First-principles data

At the r2SCAN+U and HSE06 level, F7 Mn1 Sc1 (P2₁) shows an elastic tensor component C46 of 5.7 GPa.
According to r²SCAN, Zn2GaSbO6 (R3) has an elastic tensor component C15 of 10.4 GPa.
At the r²SCAN level, Mg1 O3 Sn1 (R3c) shows an elastic tensor component C11 of 314 GPa, an elastic tensor component C12 of 121 GPa, an elastic tensor component C13 of 107 GPa, an elastic tensor component C33 of 288 GPa, an elastic tensor component C44 of 102 GPa and an elastic tensor component C14 of 2.4 GPa.
At the r²SCAN level, Al2 S1 Si1 (I-42d) shows an elastic tensor component C11 of 103 GPa, an elastic tensor component C12 of 58.8 GPa, an elastic tensor component C13 of 52.4 GPa, an elastic tensor component C33 of 112 GPa, an elastic tensor component C44 of 49.0 GPa and an elastic tensor component C66 of 54.0 GPa.
According to r²SCAN, Bi1 Ca1 O3 (R3) has an elastic tensor component C11 of 178 GPa, an elastic tensor component C12 of 94.5 GPa, an elastic tensor component C13 of 63.2 GPa, an elastic tensor component C33 of 119 GPa, an elastic tensor component C44 of 50.4 GPa and an elastic tensor component C14 of -3.1 GPa.
At the r2SCAN+U and HSE06 level, Ni3 O16 Te2 Ti3 (Cm) shows an elastic tensor component C11 of 182 GPa, an elastic tensor component C12 of 73.0 GPa, an elastic tensor component C13 of 80.6 GPa, an elastic tensor component C22 of 243 GPa, an elastic tensor component C23 of 81.4 GPa and an elastic tensor component C33 of 219 GPa.
According to r2SCAN+U and HSE06, Cl1 Mn2 O4 P1 (Pna2₁) has an elastic tensor component C44 of 31.6 GPa, an elastic tensor component C55 of 27.8 GPa and an elastic tensor component C66 of 22.8 GPa.
According to r²SCAN, Ga5 P3 Se3 (Pmm2) has an elastic tensor component C11 of 135 GPa, an elastic tensor component C12 of 14.6 GPa, an elastic tensor component C13 of 39.5 GPa, an elastic tensor component C22 of 123 GPa, an elastic tensor component C23 of 38.1 GPa and an elastic tensor component C33 of 95.0 GPa.